Computed values

- CdGeI4 (space group C2/m, No. 12): evGW0@PBEsol theoretical minimum direct band gap 3.164 eV
- In3AlP2Sb2 (space group Pm, No. 6): PET-MAD-S 1.6 (machine-learned potential) volume 29 Å³/atom
- Mn3Ag2 (space group I4/mmm, No. 139): PET-OMat-S (machine-learned potential) compression modulus 107 GPa
- CsCl-type CoSi, +1.6% uniaxial strain along [001], other dimensions held: WC net magnetization 0.3 μ_B/atom
- Hf4Fe3Ir (space group P4/mmm, No. 123): HSE06 (remark: doubtful) ΔE_f -0.3 eV atom⁻¹
- Ru2In3Pb (space group Pmmm, No. 47): HSE03+SOC (remark: doubtful: it includes the strain energy of another functional's geometry) total-energy difference E − E(ordered Fmmm) 4.996 meV per atom
- Cs3AlF6 (space group I4/mmm, No. 139): SevenNet-l3i5+D3(BJ) (machine-learned potential) elastic stiffness constant C11 39.69 GPa, elastic stiffness constant C12 6.07 GPa, elastic stiffness constant C13 25.18 GPa, elastic stiffness constant C33 63.29 GPa, elastic stiffness constant C44 11.58 GPa
- Sc2FeVO6 (space group R3), -2.4% biaxial strain in the (0001) plane: PET-OMat-S (machine-learned potential) volume 11 Å³/atom
- SnWS2Se2 (space group P-3m1, No. 164): r2SCAN+rVV10 ΔE_f -0.4 eV atom⁻¹
- Mg2LaSbO6 (space group R3, No. 146): r2SCAN ΔE_f -2.8 eV atom⁻¹
- In2Se (space group Pnnm, No. 58), at 8 GPa: HLE17 electronic DOS in a window of about ±0.4 eV centered on the Fermi energy 0.254 states/eV per atom
- AgTePSe (space group R3m, No. 160): PET-MAD-S 1.6 (machine-learned potential) softest optical mode frequency at q = 0 (negative if unstable) -117.4 1/cm
- CoIn6 (space group P4/mmm, No. 123): r2SCAN length of lattice vector a 4.464 Å, c 8.115 Å, density 7.678 g/cc, avg. NN distance r_NN 2.820 Å, shortest In nearest-neighbour distance 2.686 Å, longest In bond length in the first coordination shell 3.399 Å
- PbI2, 2D sheet, -1% biaxial strain in its plane: rSCAN E_vac − E_VBM 6.7 eV
- A15 Ta3Sn, +2% biaxial strain in the (110) plane: MVS electronic DOS in a window of about ±0.2 eV centered on the Fermi energy 0.831 states/eV per atom
- Al2Si2O7 (space group Fd-3m, No. 227): optB88-vdW theoretical VBM–CBM gap 3.9 eV
- VNi (space group Pm-3m, No. 221): r2SCAN+rVV10 electronic DOS in a window of about ±0.2 eV centered on the Fermi energy 1.130 states/eV per atom, average band velocity magnitude at E_F 3.174 10⁵ m/s, spin polarization around the Fermi energy 11.15 %, largest atomic spin magnetic moment 1.617 Bohr magnetons
- L12 ScIr3 (space group Pm-3m, No. 221): PBEsol volume 15 Å³/atom
- Ta6V2Pd (space group Immm, No. 71): HSE12s theoretical VBM–CBM gap 0.0 eV
- Cu3In2 (space group P-3m1, No. 164): MACE-MPA-0 (machine-learned potential) elastic stiffness constant C44 28.07 GPa, isotropic Poisson ratio (VRH) 0.420, polycrystalline longitudinal elastic wave velocity v_l 3.498 km s⁻¹, polycrystalline transverse sound velocity 1.301 km s⁻¹, elastic-constant Debye temperature T_D 170.0 K
- Si2Ge3C (space group Cm, No. 8): SevenNet-0 (machine-learned potential) (remark: doubtful: it relaxed to a cell whose proportions differ from the given one's by over 8%) elastic-constant Debye temperature T_D 332.0 K
- Fr2AsOF5 (space group I4mm): r2SCAN electron band mass 0.66 m_0
- Eu3HgSTe3 (space group R3m, No. 160): PBEsol density 7.586 g/cc, avg. NN distance r_NN 3.042 Å, length of lattice vector a 4.336 Å, c 43.20 Å, mean distance d_avg of the 6 nearest atoms from the Eu site 3.094 Å
- Zr2Nb3CrN6 (space group P3m1, No. 156), spins ferromagnetic: HSE06 theoretical VBM–CBM gap 0.0 eV